Simulation summary

HfZrRh2Cu2In2 [#115] / r2SCAN / mean Bader basin volume (Hf): 13.6 Å³ / mean Bader basin volume (Zr): 13.7 Å³ / mean Bader basin volume (Rh): 20.7 Å³ / mean Bader basin volume (Cu): 14.8 Å³ / mean Bader basin volume (In): 17.3 Å³
LiPu2Br6 [#162] / r²SCAN+rVV10 / mean Bader basin volume (Li): 4.1 Å³ / mean Bader basin volume (Pu): 22.8 Å³ / mean Bader basin volume (Br): 39.5 Å³
YSc2Zn6 [P6/mmm] / r2SCAN / mean Bader basin volume (Y): 15.6 Å³ / mean Bader basin volume (Sc): 12.3 Å³ / mean Bader basin volume (Zn): 20.4 Å³
Sc6Al2C [Fm-3m] / r2SCAN / mean Bader basin volume (Sc): 13.5 Å³ / mean Bader basin volume (Al): 37.8 Å³ / mean Bader basin volume (C): 17.1 Å³